DFT results

Within r2SCAN+SOC, a Pb(P) center (site 2 of 2) in α-cadmium diphosphide (site fraction 1/16) is found to have a substitution energy E_sub of 1.75 eV.

Within PET-MAD-S 1.6 (machine-learned potential), a Sn(Ru) center (site 2 of 2) in 9R-barium ruthenate (site fraction 1/6) is found to have a substitution energy E_sub of -1.31 eV.

Within r2SCAN, B incorporated on the Cu sublattice (site 1 of 2) in triclinic copper niobium oxide Cu3Nb2O8 [#2] (1/6 substitution) (remark: not the ground state) is found to have a substitution energy E_sub of -2.89 eV.

Within r2SCAN+rVV10, an I(Se) center in Cd2 Hg2 S3 Se1 [Pm] (site fraction 1/4) (remark: doubtful) is found to have a substitution energy E_sub of 0.27 eV.

A Ni(Si) center in barium disilicide [P6/mmm] (site fraction 1/24) was studied in HSE06 (remark: doubtful), where its substitution energy E_sub equals -1.58 eV.

Within r2SCAN, Zn substituting for Li (site 2 of 3) in Li5HF4 [R-3m] (1 in 20) is found to have a substitution energy E_sub of 3.83 eV.

Within OFR2, an Au(Mg) center in Mg1 Se1 Te5 Zn5 [P3m1] (site fraction 1/4) (remark: doubtful: it includes the strain energy of another functional's geometry) is found to have a substitution energy E_sub of 3.06 eV.

Within mBEEF, a Sn(Al) center (site 2 of 3) in Ag3 Al4 Au1 Sr2 [C222] (site fraction 1/12) (remark: doubtful: it includes the strain energy of another functional's geometry) is found to have a substitution energy E_sub of -0.33 eV.

A Mn(Fe) center (8-fold site) in Fe6 Si1 Sn1 [P4/mmm] (site fraction 1/24) was studied in PBEsol, where its substitution energy E_sub equals 0.14 eV.

P substituting for N (site 2 of 2) in Hf2Ti3N4 [P-3m1] (1 in 16) was studied in HSE06, where its substitution energy E_sub equals 3.30 eV.

A Cd(Cu) center in stannite-type Cu₂HgSnTe₄ (site fraction 1/8) was studied in PET-OMAD-S (machine-learned potential), where its substitution energy E_sub equals -0.32 eV.

Within PBEsol, a Sb(Cu) center (site 1 of 2) in kesterite-type CZTSe (site fraction 1/8) (remark: doubtful) is found to have a substitution energy E_sub of 2.21 eV.